Y₂InC (R-3m) was studied in DFT-r2SCAN, where its E_f equals -0.58 eV per atom.
Within BLYP, PtNiCuAl₃ (Amm2) (remark: doubtful: it includes the strain energy of another functional's geometry) is found to have an E_f of -0.48 eV per atom.
Within DFT-PBEsol, RbKAgP (P2₁/m) is found to have an E_f of -0.33 eV per atom.
Within r2SCAN+rVV10, ordered Hf₀.₅Zr₀.₅N (I4₁/amd) is found to have an E_f of -2.00 eV per atom.
Within r2SCAN-L, Zr₃Ru₆Sn₂Ge (Immm) is found to have an E_f of -0.59 eV per atom.
Within LAK, Ge₂In₂S₅ (P-3m1) (remark: doubtful: it includes the strain energy of another functional's geometry) is found to have an E_f of -0.50 eV per atom.
Within MS2, La₂PtO₂ (I4/mmm) (remark: doubtful: it includes the strain energy of another functional's geometry) is found to have an E_f of -2.60 eV per atom.
NbNiB₄ (Cmmm) was studied in DFT-PBEsol, where its E_f equals -0.37 eV per atom.
AuCuIn₂Te₄ (I-42m) was studied in DFT-r2SCAN, where its E_f equals -0.33 eV per atom.
Mo6PtGa (Pm-3) was studied in DFT-r2SCAN, where its E_f equals -0.16 eV per atom.
Mg₃Pd₄Zn₂ (P-3m1) was studied in DFT-r2SCAN, where its E_f equals -0.59 eV per atom.
Within PBEsol+D3(BJ), ordered In₀.₈Al₀.₂P₀.₂Sb₀.₈ (R3m) (remark: doubtful: it includes the strain energy of another functional's geometry) is found to have an E_f of 0.02 eV per atom.
Ca2Os2Ge2C (C2/m) was studied in DFT-r2SCAN, where its E_f equals -0.50 eV per atom.
ordered Mg₀.₂₅Hg₀.₂₅Zn₀.₅O (Pmm2) was studied in DFT-r2SCAN, where its E_f equals -1.56 eV per atom.
CrGa₂O₄ (P-3m1) was studied in r2SCAN+rVV10, where its E_f equals -1.98 eV per atom.
CaZnAgGa (F-43m) was studied in PET-OMAD-S (machine-learned potential), where its E_f equals -0.21 eV per atom.